Calculated properties

Task: estimate the DFT-HSE06 result for the (100) surface plane of PtIr₂Fe [I4̄m2, No. 119] (d_slab = 7.6 Å) (remark: doubtful).
Answer: work function Φ 5.08 eV